Calculated properties

Calculations on N on O's site next to N on O's site in alpha-Al2O3 [R-3c] (charge +2, spin 1, about C1 symmetry, nucleus: Al with 5 O at 1.85 to 1.97 Å and 1 N at 2.01 Å, 2.79 Å from the atom with the most spin) with DD-PBE0 on HSE06 geometries yield a ²⁷Al C_Q of 3.59 MHz and a N↑ − N↓ in the atom's Voronoi cell of 0.035 electrons.

Calculations on the vacancy–O complex (V_Al–O_N) in w-aluminum nitride (charge -1, spin 1/2, about C1 symmetry, nucleus: Al with 4 N at 1.87 to 1.90 Å, 1.87 Å from the atom with the most spin) with DD-PBE0 on HSE06 geometries yield a ²⁷Al C_Q of 3.72 MHz and a N↑ − N↓ in the atom's Voronoi cell of 0.000 electrons.

Calculations on a substitutional Al impurity at the Si site in beta-silicon nitride (charge 0, spin 1/2, about Cs symmetry, nucleus: Al with 4 N at 1.81 to 1.91 Å, part of the defect, 1.91 Å from the atom with the most spin) with DD-PBE0 on HSE06 geometries yield a ²⁷Al C_Q of 7.95 MHz and a N↑ − N↓ in the atom's Voronoi cell of -0.002 electrons.

Calculations on Al on Hf's site next to interstitial H in monoclinic HfO2 [P21/c] (charge -1, spin 1/2, about C1 symmetry, nucleus: Al with 6 O at 1.87 to 2.13 Å, part of the defect, 4.24 Å from the atom with the most spin) with r2SCAN on HSE06 geometries (remark: this charge is never the stable one) yield a ²⁷Al C_Q of 5.74 MHz and a N↑ − N↓ in the atom's Voronoi cell of 0.000 electrons.

With HSE06, we obtain for the In–Al complex (In_Si–Al_Si) in diamond cubic silicon (charge -1, spin 1/2, about C3v symmetry, nucleus: Al with 3 Si at 2.39 to 2.40 Å and 1 In at 2.71 Å, part of the defect and with the most spin) a ²⁷Al C_Q of 13.3 MHz, an EFG asymmetry parameter η of 0.00, a N↑ − N↓ in the atom's Voronoi cell of 0.280 electrons, a PAW-sphere s spin population of the atom of 0.006 electrons, a net p-electron spin within the atom's projector augmented-wave sphere of 0.083 electrons and an integrated d spin density inside the atomic PAW sphere of 0.005 electrons.

With HSE06, we obtain for Al on Si's site in alpha-quartz SiO2 [P3221] (charge +1, spin 1, about C2 symmetry, nucleus: Al with 4 O at 1.67 to 1.80 Å, part of the defect, 1.8 Å from the atom with the most spin) (remark: HSE06, which gave the structure, may spread the hole too far) a ²⁷Al C_Q of -15.7 MHz, an EFG asymmetry parameter η of 0.32, a N↑ − N↓ in the atom's Voronoi cell of -0.021 electrons, a PAW-sphere s spin population of the atom of -0.006 electrons, a net p-electron spin within the atom's projector augmented-wave sphere of -0.014 electrons and an integrated d spin density inside the atomic PAW sphere of -0.004 electrons.

Calculations on the vacancy–Al complex (V_O–Al_Hf) in monoclinic HZO [#7] (polar orthorhombic phase, Hf and Zr in alternate (001) planes, charge 0, spin 1/2, on the O site with 2 Hf and 2 Zr at a mean 2.19 Å, about C1 symmetry, nucleus: Al with 6 O at 1.90 to 2.14 Å, part of the defect, 3.79 Å from the atom with the most spin) with PBEsol on HSE06 geometries yield a ²⁷Al C_Q of -4.18 MHz and a N↑ − N↓ in the atom's Voronoi cell of 0.003 electrons.